Computed values

Task: estimate the DFT-r2SCAN result for cubic gold (Au) [Fm-3m, No. 225] (pure shear stress on the (110) plane in the [1-10] direction).
Answer: frequency of the softest non-translational phonon mode in a small supercell under 12.2% shear strain (negative values denote imaginary modes) 0.71 THz

Task: estimate the optB88-vdW//rev-vdW-DF2 result for the reaction AlCpCl2* → AlCl2* + (Cp)* on Al/Ir-terminated IrAl(110) (remark: this method puts whole depositions too far uphill).
Answer: energy change of the surface reaction, each species adsorbed on its own 0.02 eV

Q: What does HSE06-D3(BJ)//r2SCAN+rVV10 give for the reaction Ru(tmm)(CO)3 → Ru(tmm)(CO)2* + CO (Ru(tmm)(CO)3 = tricarbonyl(trimethylenemethane)ruthenium) at a full inhibitor layer of aniline (bound by aniline + OH* → C6H6N* + H2O; 4.5 per nm²) on amorphous Al2O3 with 7.2 OH per nm² (1.11 nm² cell) (remark: not checked against measurements; a surface atom is drawn up, over an unknown barrier; from a constrained structure, not a true saddle; one patch of a glass that a learned potential made; the slab has a lower form)?
A: The ΔETS (vs. separated reactants) is 6.29 eV, the activation energy from the adsorbed state is 6.79 eV and the increase in TS energy caused by the inhibitor, relative to the uninhibited surface, each at its best site is 5.53 eV.

Task: estimate the HSE06 on r2SCAN+rVV10 geometries result for a slab model of the antipolar orthorhombic Pbca HfO2 (100) surface (free-standing, 6 cation layers) (indexed with a = 10.0 Å, b = 5.2 Å, c = 5.0 Å, no adsorbates) (remark: not checked against measurements).
Answer: surface energy σ (mean of both faces) 1.95 J/m^2, ΔE vs. bulk monoclinic (P21/c) 591.5 meV per cation, energy of the parent bulk crystal relative to the bulk monoclinic (P21/c) phase 57.8 meV per cation and unsigned vacuum potential jump ΔV_vac between opposite faces 0.00 eV

Q: What does DFT-r2SCAN give for a Zn atom (neighbours O at 1.80, 1.88 and 2.20 Å; nearest metal Zn at 2.90 Å; 2.41 Å from the defect) at an O vacancy (charge +2; the missing O was bonded to 2 Ga and 3 Zn; nearest metals Zn at 2.1 Å, Ga at 2.2 Å, Zn at 2.4 Å, Zn at 2.4 Å and Ga at 2.8 Å) in amorphous InGaZnO4 with a low mass density of 5.53 g cm⁻³ (remark: not checked against measurements; a learned potential made the glass; includes a lasting rearrangement of the glass; without the cell's charged background, about 0.2 eV higher per unit of positive charge; with the core hole its sign may differ)?
A: The Zn 1s XPS binding energy shift (initial-state approximation) referenced to the mean of all Zn sites in the defect-free film is 1.13 eV and the Zn 1s binding energy shift without final-state effects, relative to the same atom in the absence of the defect is 0.87 eV.

Task: estimate the r2SCAN+rVV10 result for the reaction Hf-N + H2O → Hf-OH + H-N of one molecule with one Hf-N bond in Hf2Si2O5N2 with an amorphous structure (single representative bond, d(Hf–N) = 2.08 Å, attacked Hf bonded to 5 O + 2 N, leaving N to 1 Si + 2 Hf at 106° and 122° from the bond) (remark: not checked against measurements; a learned potential made the glass; other bonds change too; the search is unsure in glasses with a metal).
Answer: initial-state energy (molecule next to the bond) referenced to the free gas and the bare glass -0.89 eV

Q: What does PBEsol on r2SCAN geometries give for an O vacancy (1.6 Å into the monoclinic HfO2(010) from the electrode's outer plane; nearest its centre are Hf at 2.1 Å, Ti at 2.1 Å and O at 2.2 Å) in a stack of monoclinic HfO2(010) slab contacted on both sides by TiN(001), with a surplus of 7.5 O atoms nm⁻² (remark: atoms' shifts narrowly missed their lab check; one small model of the interface; a lower structure may be missing)?
A: The initial-state Hf 4f binding energy shift due to the defect, for a single atom 2.1 Å from the defect centre is 0.48 eV, the initial-state Ti 2p binding energy shift due to the defect, for a single atom 2.1 Å from the defect centre is -0.15 eV, the initial-state O 1s binding energy shift due to the defect, for a single atom 2.2 Å from the defect centre is 0.49 eV, the initial-state O 1s binding energy shift due to the defect, for a single atom 2.4 Å from the defect centre is 0.29 eV, the initial-state N 1s binding energy shift due to the defect, for a single atom 2.5 Å from the defect centre is 0.27 eV and the initial-state O 1s binding energy shift due to the defect, for a single atom 2.6 Å from the defect centre is -0.22 eV.

Task: estimate the DFT-r2SCAN result for interstitial Cu in Cu3Al [Pmmn] (in an open site, not as a dumbbell, lowest such form found, with the a axis shorter than b).
Answer: point-defect relaxation volume from a 128-site supercell calculation 21.6 Å^3 and net atomic charge of interstitial Cu from Bader analysis -0.84 e